Computed values

When BaCu2S2 [I41/amd] is calculated with r²SCAN shifted to the HSE06 gap, the calculated onset above band gap is 0.02 eV, the onset of direct absorption at 10 per μm is 3.50 eV, the direct absorption at 589 nm is 0.00 per μm and the efficiency of an ideal solar cell 0.5 μm thick by direct absorption is 8.1 %.
We ran r²SCAN on SrMgPt2Ga [I-4m2] and found that its width of hyperbolic range is 0.00 eV and its mean interband ε2 from 800 to 2500 nm is 28.
When Pd6Sn2S [P-62m] is calculated with r²SCAN, the states at the Fermi level is 0.30 per eV per atom.
We ran HSE on Be3(AsO4)2·2H2O [C2/c] and found that its calculated band gap is 6.45 eV.
We ran r²SCAN+rVV10 on La5Sn2Te2 [Cmce] and found that its formation energy is -1.29 eV per atom.
When C9H12N2O4 [Cc] is calculated with r²SCAN+rVV10, the volume is 9.1 Å³ per atom.
We ran r²SCAN on CaLa2Ni6 [P6/mmm] and found that its electrons per atom (filled shells, La 5d) is 2.4, its band centre from the Fermi level (filled shells, La 5d) is -2.50 eV, its electrons per atom (filled shells, La 4f) is 0.2, its band centre from the Fermi level (filled shells, La 4f) is -1.74 eV, its electrons per atom (filled shells, Ni 3d) is 8.9 and its band centre from the Fermi level (filled shells, Ni 3d) is -1.89 eV.
When BaGe3 [I4/mmm] is calculated with r²SCAN, the colour CIELAB (L*) is 81, the colour CIELAB (a*) is -1, the colour CIELAB (b*) is 4 and the colour CIELAB (C*) is 4.
We ran HSE on Rb4OsO4 [C2/m] and found that its calculated band gap is 2.12 eV.
When Sc6Pd5Bi [Immm] is calculated with r²SCAN, the bulk modulus is 104 GPa.
When MnPd3Pt4 [C2/m] is calculated with r²SCAN, the bulk modulus is 217 GPa.
When TlCu2Te2 [I4/mmm] is calculated with r²SCAN, the field gradient Vzz (Te) is -7.00 ×10²¹ V/m² and the field gradient's asymmetry (Te) is 0.00.
When cubic perovskite SrRuO3 is calculated with r²SCAN, the Curie temperature is 443 K, the mean field temperature is 750 K, the Curie Weiss temperature is 750 K and the magnon bandwidth is 533 meV. In the lab, SrRuO3 (perovskite, Pnma) shows a Curie temperature of 160 K and a Curie-Weiss temperature of 161 K (magnetic susceptibility).
When BiSbO3 [C2/c] is calculated with r²SCAN, the energy above hull is 114 meV/atom, the cohesive energy is 3.93 eV/atom, the density is 7.31 g/cm³ and the formation energy with spin-orbit coupling is -1.152 eV/atom.
When CrRhAs2 [Pmn21] is calculated with r²SCAN, the resistivity times mean free path along worst axis is 27.5 ×10⁻¹⁶ Ω m² and the spin polarisation of current is -12 %.
We ran r²SCAN+rVV10 shifted to the HSE06 gap on C7H7IO [Pca21] and found that its onset of direct absorption at 1 per μm is 4.40 eV, its calculated onset above band gap is 0.00 eV, its onset of direct absorption at 10 per μm is 4.56 eV, its direct absorption at 589 nm is 0.00 per μm and its efficiency of an ideal solar cell 0.5 μm thick by direct absorption is 0.0 %.
When C9H7FN2O [P212121] is calculated with r²SCAN+rVV10, the electron density of states mass is 9.8 m_e, the effective density of conduction states at 300 K is 7.7e+20 per cm³, the distance to the next conduction band is 0.00 eV, the hole mass is 3.8 m_e, the hole density of states mass is 7.4 m_e and the effective density of valence states at 300 K is 5e+20 per cm³.
When Mn6(P3O10)(P2O7)2 [P21/m] is calculated with r²SCAN+U, the mean Bader charge (Mn) is 1.68 e, the mean Bader charge (P) is 3.89 e and the mean Bader charge (O) is -1.55 e.
We ran r²SCAN on YTi2CoIr [I4mm] and found that its reflectance (450 nm) is 50 %, its reflectance (550 nm) is 48 %, its reflectance (633 nm) is 50 % and its reflectance (650 nm) is 50 %.
When Bi10O12(SeO4)3 [C2] is calculated with HSE, the calculated band gap is 3.91 eV.
When Zr2FeRh [P4/mmm] is calculated with r²SCAN, the mean interband ε2 from 800 to 2500 nm is 39.
We ran r²SCAN on ordered Ag3In0.2Al0.8 [P4/mmm] and found that its interband ε2 (0.5 eV) is 27, its interband ε2 (0.75 eV) is 27, its interband ε2 (1 eV) is 7.6, its interband ε2 (1.25 eV) is 5.5, its interband ε2 (1.5 eV) is 8.0 and its interband ε2 (2 eV) is 11.
We ran r²SCAN on BaMgPdSn2 [I-4m2] and found that its mean Bader charge (Ba) is 1.25 e, its mean Bader charge (Mg) is 1.49 e, its mean Bader charge (Pd) is -0.84 e and its mean Bader charge (Sn) is -0.95 e.
We ran r²SCAN on Mg2Ni12P7 [P-6] and found that its interband ε2 (3 eV) is 10 and its interband ε2 (5 eV) is 7.0.
We ran r²SCAN+U on CaCr3O(PO4)3 [P21/m] and found that its electrons per atom (filled shells, Cr 3d) is 4.0, its band centre from the valence band top (filled shells, Cr 3d) is -3.08 eV, its electrons per atom (filled shells, P 3p) is 1.0, its band centre from the valence band top (filled shells, P 3p) is -6.99 eV, its electrons per atom (filled shells, O 2p) is 5.0 and its band centre from the valence band top (filled shells, O 2p) is -4.67 eV.
When NaZn2InTe4 [I-42m] is calculated with r²SCAN+rVV10, the formation energy is -0.57 eV per atom.
When K3CePu2Se6 [C2/m] is calculated with r²SCAN+rVV10 shifted to the HSE06 gap, the calculated onset above band gap is 0.28 eV, the onset of direct absorption at 10 per μm is 3.61 eV, the direct absorption at 589 nm is 0.00 per μm and the efficiency of an ideal solar cell 0.5 μm thick by direct absorption is 8.2 %.
We ran r²SCAN+U on Mn2AlO6 [P-31m] and found that its site moments (Mn) is 2.55 μB and its site moments (O) is -0.14 μB.
We ran r²SCAN on La2CuZn3 [Fmmm] and found that its nearest neighbours (Cu–Zn) is 2.60 Å and its nearest neighbours (La–Zn) is 3.18 Å.
We ran r²SCAN on CaMn6GaGe5 [P-6m2] and found that its mean Bader basin volume (Ca) is 12.5 Å³, its mean Bader basin volume (Mn) is 12.7 Å³, its mean Bader basin volume (Ga) is 16.2 Å³ and its mean Bader basin volume (Ge) is 19.9 Å³.
We ran r²SCAN+U on YCr(BO3)2 [R-3] and found that its elastic constant (C11) is 349 GPa, its elastic constant (C12) is 134 GPa, its elastic constant (C13) is 118 GPa, its elastic constant (C33) is 208 GPa, its elastic constant (C44) is 74.3 GPa and its elastic constant (C14) is 32.7 GPa.
We ran r²SCAN on KPuP2S7 [P21/c] and found that its shear modulus is 11.7 GPa, its Young's modulus is 30.1 GPa, its Poisson ratio is 0.28, its density is 3.45 g/cm³, its hydrostatic bulk modulus is 22.3 GPa and its universal anisotropy index is 1.0.